{"formula": "Ca2ThS4", "sg": "Cmmm", "case": "-4.5% uniaxial strain along [001], other dimensions held", "xc": "r2SCAN+D3(BJ)-ATM", "remark": "without LO-TO splitting", "highest optical phonon frequency at Γ [cm^-1]": 296}
{"formula": "barium cadmium tungsten oxide BaCdW2O8", "sg": "I-4m2", "xc": "r²SCAN", "remark": "without LO-TO splitting", "highest optical phonon frequency at Γ [cm^-1]": 998}
{"formula": "silver zinc tin sulfide", "sg": "Pc", "case": "-0.75% isotropic strain within the (001) plane", "xc": "r²SCAN", "remark": "without LO-TO splitting", "highest optical phonon frequency at Γ [cm^-1]": 354}
{"formula": "rubidium lithium zinc oxide RbLiZnO2", "sg": "P3m1", "xc": "PET-OMAD-S (machine-learned potential)", "remark": "without LO-TO splitting", "highest optical phonon frequency at Γ [cm^-1]": 546}
{"formula": "RbSrCO3F", "sg": "P-6m2", "case": "+2% isotropic strain within the (10-10) plane", "xc": "GGA-PBEsol", "remark": "without LO-TO splitting", "highest optical phonon frequency at Γ [cm^-1]": 1435}
{"formula": "cesium potassium fluoride Cs4KF5", "sg": "I4", "xc": "GGA-PBEsol", "remark": "without LO-TO splitting", "highest optical phonon frequency at Γ [cm^-1]": 190}
{"formula": "CdZn4Se4Te", "sg": "R3m", "case": "at 0.5 GPa", "xc": "CHGNet 0.3.0 (machine-learned potential)", "remark": "without LO-TO splitting", "highest optical phonon frequency at Γ [cm^-1]": 192}
{"formula": "L12 Ni3Ge", "sg": "Pm-3m", "case": "-4.5% biaxial strain in the (111) plane", "xc": "r²SCAN", "remark": "without LO-TO splitting", "highest optical phonon frequency at Γ [cm^-1]": 368}